Simulation summary

| Crystal | Theory | Stretched Mo-H bond length in the TS geometry (bond breaking) [Å] | Imaginary frequency of the transition state (magnitude, rigid slab) [cm-1] | q_Bader(ads) at the TS [e] | Zero-point energy correction to the forward activation energy [eV] |
|---|---|---|---|---|---|
| reaction MoH2(Cp)* → MoH(Cp)* + H* on Mo(111) | rev-vdW-DF2 | 2.52 | 343 | -0.69 | -0.04 |